Formula; System; Functional; Remark; Result
amorphous W₂C with one added Au atom; inserted into the largest voids, then relaxed, average over sites; r²SCAN; "this method missed its lab check; a learned potential made the glass; the glass settled further at some sites; single hops understate the barrier to diffusion"; "lowest single-hop migration barrier 2.11 eV; solution energy at the saddle point of the lowest-barrier hop, relative to bulk Au 4.31 eV"
amorphous Mo₂C with one added Rh atom; inserted into the largest voids, then relaxed, average over sites; r²SCAN; "this method missed its lab check; a learned potential made the glass; some hops end in hardly any well; single hops understate the barrier to diffusion"; "lowest single-hop migration barrier 2.13 eV; solution energy at the saddle point of the lowest-barrier hop, relative to bulk Rh 2.85 eV"
an extra Mo atom in amorphous TiB2; relaxed from the largest voids, mean over sites; RPBE on r²SCAN geometries; "the same calculation in r2SCAN missed its lab check; a learned potential made the glass; the glass settled further at some sites; single hops understate the barrier to diffusion"; "lowest single-hop migration barrier 2.40 eV; solution energy at the saddle point of the lowest-barrier hop, relative to bulk Mo 1.73 eV"
an extra Ag atom in amorphous Ta75Si25; relaxed from the largest voids, mean over sites; RPBE on r²SCAN geometries; "the same calculation in r2SCAN missed its lab check; a learned potential made the glass; some hops end in hardly any well; some hops don't start from their lowest state; single hops understate the barrier to diffusion"; "lowest single-hop migration barrier 1.01 eV; solution energy at the saddle point of the lowest-barrier hop, relative to bulk Ag 3.29 eV"
amorphous Ti₃₇Al₂₇C₃₆ with one added Zn atom; inserted into the largest voids, then relaxed, average over sites; PBEsol on r²SCAN geometries; "the same calculation in r2SCAN missed its lab check; a learned potential made the glass; a lower path may be missing; the glass settled further at some sites; some hops end in hardly any well; single hops understate the barrier to diffusion"; "lowest single-hop migration barrier 0.98 eV; solution energy at the saddle point of the lowest-barrier hop, relative to bulk Zn 1.26 eV"
an extra Ir atom in amorphous W2C; relaxed from the largest voids, mean over sites; r²SCAN; "this method missed its lab check; a learned potential made the glass; the glass settled further at some sites; other atoms move most in some hops; single hops understate the barrier to diffusion"; "lowest single-hop migration barrier 1.95 eV; solution energy at the saddle point of the lowest-barrier hop, relative to bulk Ir 2.45 eV"
an extra Rh atom in amorphous Ru70Ta30; relaxed from the largest voids, mean over sites; PBEsol on r²SCAN geometries; "the same calculation in r2SCAN missed its lab check; a learned potential made the glass; other atoms move most in some hops; single hops understate the barrier to diffusion"; lowest single-hop migration barrier 1.86 eV
amorphous W₃₆Si₁₄N₅₀ with one added Mo atom; inserted into the largest voids, then relaxed, average over sites; PBEsol on r²SCAN geometries; "the same calculation in r2SCAN missed its lab check; a learned potential made the glass; the electronic state varies in some hops; the glass settled further at some sites; single hops understate the barrier to diffusion"; "lowest single-hop migration barrier 1.35 eV; solution energy at the saddle point of the lowest-barrier hop, relative to bulk Mo 1.49 eV"